Calculated properties

| compound | symmetry | theory | remark | formation energy from the elements [eV per atom] |
|---|---|---|---|---|
| copper germanide (CuGe) | No. 198 | HSE | doubtful: it includes the strain energy of another functional's geometry | 0.2 |
| Sc-Ag-Ga compound Sc2AgGa2 | No. 127 | SCAN | doubtful: it includes the strain energy of another functional's geometry | -0.6 |
| lanthanum tantalum phosphide (LaTaP2) | No. 166 | GGA-PBEsol | - | -1.1 |
| sodium lead cobalt hydride (NaPbCoH6) | No. 216 | MACE-MPA-0 (machine-learned potential) | - | -0.1 |
| barium gold silver germanide (BaAuAgGe2) | No. 119 | SevenNet-0 (machine-learned potential) | - | -0.5 |
| La3Sb2Te | No. 194 | r²SCAN | - | -1.7 |
| hafnium niobium nitride (HfNbN) | No. 129 | PET-OMat-S (machine-learned potential) | - | -1.2 |
| Sr2RuCuZn6 | C2/m | HSE | - | -0.2 |
| Al2Au2S3Te | No. 5 | PBEsol+D3(BJ) | doubtful: it includes the strain energy of another functional's geometry | -0.5 |
| IrLaSbO6 | No. 162 | MACE-MPA-0 (machine-learned potential) | - | -2.0 |
| barium aluminum hafnium oxide (BaAl2Hf2O8) | No. 147 | LAK | - | -3.5 |
| KNa4Br5 | Immm | GGA-PBEsol | - | -1.7 |
| HgAlGaSe2Te2 | C2 | r²SCAN | - | -0.6 |
| KP3O8 | No. 12 | AM05 | - | -2.1 |
| Au-Rh compound AuRh7 | No. 225 | BLYP | - | 0.1 |
| YSc2Hf3C5N | P1 | optPBE-vdW | doubtful: it includes the strain energy of another functional's geometry | -0.9 |
| MnFeSn | Pnma | N12 | doubtful: it includes the strain energy of another functional's geometry | 0.0 |
| La3LuIn4 | P4/mmm | BLYP | doubtful: it includes the strain energy of another functional's geometry | -0.4 |
| Sc-Hf-Ta-Pt compound Sc3Hf2TaPt6 | No. 65 | optB88-vdW | doubtful: it includes the strain energy of another functional's geometry | -1.0 |
| Mn-Ir-Ni-Ga compound Mn2IrNi3Ga2 | No. 115 | GGA-PBEsol | - | -0.3 |
| lithium bismuth oxide (LiBiO2) | No. 129 | MACE-MPA-0+D3(BJ) (machine-learned potential) | - | -1.7 |
| K3InH2F4 | C2/m | vdW-DF-C09 | doubtful: it includes the strain energy of another functional's geometry | -2.1 |
| Ir-Ru-Zn-Ga compound IrRuZnGa | No. 216 | DFT-LDA | - | -0.2 |
| Ba2GeSe2S2 | No. 11 | r²SCAN | - | -1.6 |